Simulation summary

(101)-oriented alpha-cristobalite SiO2 with 4.9 Q3 Si-OH surface sites per nm², band of the Si-O stretch of OH bonded to Si (the lower in wavenumber of 2 such; 2 modes per cell) at the reacting site after the step O-H* + Mo(NMe2)4 → O-Mo(NMe2)3* + HNMe2, A_cell = 1.6 nm² by r2SCAN+rVV10 (remark: such values missed their lab check in r2SCAN+rVV10; the product may have lower forms) → intensity-weighted mean harmonic frequency 908 cm⁻¹, ν̃_harm with H replaced by ²H 913 cm⁻¹
gas-phase reaction of CuCl with GeH3 to give atomic copper and GeH3Cl by transition-state theory with Eckart tunneling on r2SCAN-D4//ωB97X-D3(BJ) (remark: not checked against measurements; overstated, as the saddle lies below the reactants) → log10 k_HPL at 100 °C (k in cm³/molecule/s) -9.5, log10 k_HPL at 200 °C (k in cm³/molecule/s) -9.4, log10 k_HPL at 300 °C (k in cm³/molecule/s) -9.4, log10 k_HPL at 400 °C (k in cm³/molecule/s) -9.4
beta-Ga2O3, Mg on the Ga site neighboring Ge on the Ga site (MgGa–GeGa), charge +1, spin 1/2, on the Ga site with 4 O at a mean 1.84 Å and the Ga site with 6 O at a mean 2.00 Å, about C1 symmetry, nucleus: Ga with 4 O at 1.82 to 1.91 Å, 3.27 Å from the atom with the most spin by PBEsol on HSE06 geometries → net unpaired spin inside the atomic Voronoi polyhedron -0.002 electrons
Si-site W at the symmetric tilt grain boundary with (114) boundary plane and [1-10] tilt axis in C11b MoSi2, solute concentration at the boundary of 1 atom/0.81 nm² by DFT-r2SCAN (remark: not checked against measurements; the fracture surfaces are metastable; the host has moments that may be an artifact) → change in Griffith work of interfacial separation per solute atom (Rice-Wang, negative if embrittling), solute at the energetically preferred site on either fracture surface 0.52 eV, change in work of separation per unit area (solute at its most stable site on either fracture surface) 0.10 J m-2, E(solute at its most stable site on either fracture surface) − E(solute substituted in bulk MoSi2) -2.34 eV
amorphous In-Ga-Zn oxide (In:Ga:Zn = 2:1:2), O atom (bonded to 1 In, 1 Ga and 2 Zn; 2.53 Å from the defect) at interstitial H (charge -1; as H on metal; nearest metals In at 1.8 Å, Zn at 1.9 Å, Ga at 2.7 Å, Zn at 2.8 Å and In at 3.6 Å) by HSE06 on r2SCAN geometries (remark: such values missed their lab check; a learned potential made the glass; usually not the lowest form at this charge; includes a lasting rearrangement of the glass) → ¹⁷O NMR quadrupolar coupling parameter C_Q 2.42 MHz
2H-MoTe2 (space group P63/mmc) with Ta replacing 4.17% of the Mo atoms (5.4×10²⁰ cm⁻³), layered bulk, neutral dopants in a periodic supercell, undoped r2SCAN+rVV10 lattice parameters, without SOC by TASK on r2SCAN+rVV10 geometries (remark: the same calculation in HSE06 missed its lab check) → Burstein–Moss shift ΔEBM (undoped host, rigid bands, same hole concentration) 0.100 eV, optical m* (undoped host, RBA, same hole density p) 1.13 m_e, unscreened Drude plasma frequency of the pure host with equivalent rigid-band hole doping 0.813 eV
amorphous In-Ga-Zn oxide (In:Ga:Zn = 1:4:1), Ga atom (bonded to 4 O; 2.43 Å from the defect) at an O vacancy (charge 0; the missing O was bonded to 3 Ga; nearest metals Ga at 1.4 Å, Ga at 1.7 Å, Ga at 2.4 Å, Ga at 3.5 Å and In at 3.6 Å) by LAK on r2SCAN geometries (remark: such values missed their lab check; a learned potential made the glass) → nuclear quadrupole coupling constant C_Q of ⁷¹Ga 26.5 MHz
amorphous InGaO_x (In/Ga = 2/1), O atom (bonded to 2 In and 1 Ga; 2.72 Å from the defect) at an O vacancy holding one H (charge +1; as H on metal; the missing O was bonded to 2 In and 2 Ga; nearest metals Ga at 1.8 Å, In at 2.2 Å, Ga at 2.3 Å, In at 2.4 Å and Ga at 3.4 Å) by DFT-r2SCAN (remark: not checked against measurements; a learned potential made the glass; the structure isn't a minimum in HSE06; without the cell's charged background, about 0.2 eV higher per unit of positive charge; with the core hole its sign may differ) → ΔEB(O 1s, initial state) with respect to the pristine-film O average -0.29 eV, initial-state O 1s core-level binding energy shift relative to the same atom in the defect-free structure 0.31 eV
the reaction CHCHCHCHCCHCH* → CHCHCCHCHCHC* + H* on Rh(100) by harmonic transition-state theory on optB88-vdW//rev-vdW-DF2 (remark: the same calculation in rev-vdW-DF2 missed its lab check on barriers) → log₁₀ of the forward rate constant kf (s⁻¹) at 200 °C 8.1, log₁₀ of the forward rate constant kf (s⁻¹) at 300 °C 9.1, log₁₀ of the forward rate constant kf (s⁻¹) at 400 °C 9.8, log10 of the reverse rate constant in s⁻¹ at 300 °C, per site at unit coverages 6.6
fluorine-terminated m-HfO2(001) with a bridging F density of 7.6 nm⁻², C atom (bonded to H, O and 2 C) of intact adsorbed iPrOH, 0.95 nm⁻² coverage by HSE06 ΔSCF on r2SCAN+rVV10 geometries (remark: its lab check passed, but had no case like this; one of several forms of this termination; the surface is metastable, as it has a lower form) → binding energy Eb of the carbon 1s level with respect to the vacuum level of the surface without adsorbates (calibrated to one measured line) 292.49 eV
Ga-O bond-breaking step in the wet etch of Ga(OH)2(H2O)-OSi(OH)3 (cluster model of Ga silicate) by aqueous HF with H3O⁺, 3 additional explicit water molecules, 1 M preassociated etchant, incoming ligand binds to the metal first by LC-ωPBE-D3(BJ)/SMD//B3LYP-D4 (remark: this method missed its lab check; includes the metal's uptake of water; the metal may hold too few waters; forms with a further bridge, which can be much lower, were left out) → free energy of the pre-reaction complex with respect to the isolated reactants at 25 °C -39.2 kJ mol⁻¹, ΔG(INT1) at 25 °C relative to separated reactants (scissile bond intact, incoming non-water ligand coordinated to the metal) -60.8 kJ mol⁻¹, ΔG‡(TS2, H transfer) measured from the separated reactants at 25 °C -29.7 kJ mol⁻¹, Gibbs free energy of the second intermediate (bond intact, new non-water ligand on the metal) relative to the separated reactants at 25 °C -37.4 kJ mol⁻¹
4H-SiC, C interstitial neighboring Mg on the Si site (C_i–Mg_Si), 4H polytype, charge +1, spin 1/2, on the quasi-cubic site of Si, about Cs symmetry, nucleus: Si with 4 C at 1.87 to 1.88 Å, 2.52 Å from the atom with the most spin, mean of 2 alike by DFT-HSE06 (remark: the isotropic part lacks core polarization) → Si-29 contact hyperfine constant -43.8 MHz, ²⁹Si anisotropic hyperfine parameter b (with A∥ = a + 2b) -1.92 MHz
initially bare α-MoO3(010), after replacing 3.1 O per nm² by S, A = 1.29 nm² per surface cell by r2SCAN+rVV10 (remark: from a provisional projection; the slab may be too thin) → mean ICOHP of the intact Mo–O back bonds before modification, for surface Mo bonded to 1 S of the added atoms -5.58 eV, mean ICOHP per intact Mo–O back bond in the modified surface, surface Mo carrying 1 added S -5.67 eV
diamond (111) slab with every top-layer C capped by a single H, band of the symmetric N-C stretch of CH3 bonded to N (mixed with the motion of the slab's own bonds; 4 modes per cell) at the reacting site after the step C-H* + Hf(NMe2)4 → C-Hf(NMe2)3* + HNMe2, A_cell = 0.9 nm² by rev-vdW-DF2 (remark: not checked against measurements; the product may have lower forms; less sure, as it couples to atoms that were held) → infrared intensity per cell for polarization perpendicular to the surface 19 km/mol
amorphous Ga-Zn oxide (Ga:Zn = 5:1), O atom (neighbours Ga at 1.82 Å (which has 5 O), Zn at 1.89 Å (4 O), Zn at 1.99 Å (3 O); 2.48 Å from the defect) at an O vacancy (charge 0; the missing O was bonded to 2 Ga and 2 Zn; nearest metals Zn at 1.6 Å, Ga at 1.6 Å, Zn at 2.2 Å, Ga at 2.3 Å and Ga at 3.2 Å), 1 eV broadening, energy scale calibrated to ZnO's measured peak by LAK with a full core hole on r2SCAN geometries (remark: such values missed their lab check; a learned potential made the glass) → E_onset (O K-edge, σ = 0.25 Mb) 532.11 eV, E_centroid (O K-edge XAS, 528–548 eV) 538.69 eV, O K-edge XAS peak position (1st of 2 peaks) 536.0 eV, O K-edge absorption peak energy (2nd of 2 peaks) 542.0 eV
reaction in water in which H2O2, acting with HCl, oxidizes the Si–Ge bond of SiH(OH)2-GeH3 (a molecular model of SiGe), microsolvated by 3 additional waters, 1 M etchant with its components preassociated, oxidation via a stepwise route by ωB97M-V/SMD//B3LYP-D4 (remark: this method missed its lab check; the change with temperature is unreliable; ωB97M-V's barriers for Ge and SiGe are far above those from measured etch rates) → overall free-energy barrier ΔG‡ (80 °C, largest climb from the reactants or any earlier minimum) 97.2 kJ mol⁻¹, common logarithm of the transition-state theory (TST) rate per bond per second with 1 molar pre-associated etchant at 80 °C -1.5
crystalline GaAs (F-43m) containing 6.25 Sn_As impurities per hundred As sites (1.4×10²¹ cm⁻³), periodically repeated neutral dopants, lattice constants fixed at the undoped r2SCAN values, no SOC by LAK on r2SCAN geometries (remark: the same calculation in HSE06 missed its lab check) → absorption-edge blueshift 0.325 eV
bond scission in Ta(CH3O)5* to give Ta(CH3O)4* and CH3O* on the N-terminated ε-TaN(10-11) slab by rev-vdW-DF2 → stretched Ta-O bond length in the TS geometry (bond breaking) 2.79 angstrom, modulus of the imaginary harmonic frequency of the transition structure on a rigid slab 114 cm⁻¹, net Bader charge of the adsorbate at the transition state -0.59 e, ZPE(TS) − ZPE(reactant state) 0.01 eV
amorphous form of InGaZnO4, O atom (of those within 4 Å) whose 1s level changes most at an O vacancy (charge +2) by HSE06 on r2SCAN geometries (remark: such values missed their lab check; a learned potential made the glass; some sites include a lasting rearrangement of the glass) → magnitude of the ¹⁷O quadrupole coupling constant C_Q (e²qQ/h), mean of 3 sites bonded to 3 In 5.87 MHz, absolute value of C_Q(¹⁷O), averaged over the 7 sites with 1 In + 2 Ga coordination 5.55 MHz, mean magnitude of the nuclear quadrupole coupling constant C_Q of ¹⁷O over the 8 sites bonded to 1 In, 1 Ga and 1 Zn 5.28 MHz
bare TiO2 rutile (110) surface, surface Ti atom (bonded to 5 O, and to O of the adsorbate; 1.3 Å below the adsorbate-free surface's top heavy atom; one of 2 alike) beside reacted HCOOH (split into CHO2 (on Ti) and H (on O)), 0.87 nm⁻² coverage by r2SCAN ΔSCF on r2SCAN+rVV10 geometries (remark: other products may be lower; less sure, as electrons probably drifted into a level that the hole pulls down; less sure for a transition metal in a compound) → Ti 2p3/2 core-level shift with respect to the substrate line 0.21 eV, relaxation contribution to the Ti 2p3/2 chemical shift with respect to the substrate peak 0.02 eV
a-InGaZnO (In:Ga:Zn = 3:2:1), O atom (bonded to 3 In and 1 Ga; 2.70 Å from the defect) at an O vacancy with one H 3.5 Å away (charge -1; as H on metal; the missing O was bonded to 1 Ga and 3 Zn; the metals nearest to the vacant site are Zn at 1.5 Å, Ga at 1.7 Å, Zn at 2.0 Å, In at 3.3 Å and Ga at 3.5 Å) by LAK on r2SCAN geometries (remark: such values missed their lab check; a learned potential made the glass; metals trap two of the electrons, and in HSE06 such forms are almost never as stable as charge +1) → ¹⁷O NMR quadrupolar coupling parameter C_Q 2.70 MHz
Ru(0001)-(2×2)-O surface (0.25 ML, hcp sites), reaction Si2Cl6 → SiCl3* + SiCl3* (dissociative adsorption; SiCl3 = trichlorosilyl), lateral cell area of 1.01 nm² by r2SCAN+rVV10 → zero-point energy correction to the reaction energy from the separated reactants to the product 0.04 eV
amorphous Ta3N5 network, one Ar atom, at one cell's bottleneck, in a ring of 5 Ta and 5 N atoms, centred 0.77 Å from the nearest atom of the undisturbed glass, closest contact Ar to N 2.65 Å, at the transition state by r2SCAN+rVV10 (remark: a learned potential made the glass; bonds of the glass change; a lower path may be missing) → maximum guest harmonic frequency in the frozen-host approximation 270 cm⁻¹, harmonic vibrational frequency of the guest's 2nd highest mode with the glass atoms frozen 250 cm⁻¹
otherwise clean Si(001)-(2×1) surface, reaction SiH2Cl* → SiH2* + Cl* (decomposition of an adsorbed fragment; the group's Cl moves to a surface Si atom that is three or more bonds from its site, and its Si atom bonds to a surface Si atom that is two bonds from its site) at the two atoms of one dimer (Si-SiH2Cl and Si-Cl), lateral cell area of 2.36 nm² by HSE06-D3(BJ)//r2SCAN+rVV10 (remark: r2SCAN+rVV10 missed its lab check on barriers; a state with two lone dangling bonds may have a lower, spin-polarized form; the reference surface relaxed to a lower form) → reaction barrier 0.55 eV, Ea,rev 1.05 eV